DFT results

Crystal; Symmetry; Method; Result
rhombohedral Ca2AsI(0001)/cubic Si(100) heterojunction, coincidence cell 4; -; r2SCAN+rVV10 with HSE06 band edges; "valence-band edge of the film above that of the substrate -0.0858 eV; conduction-band edge of the film above that of the substrate 0.903 eV"
Ti5N2; C2/c; DFT (r2SCAN); incompressibility 183 GPa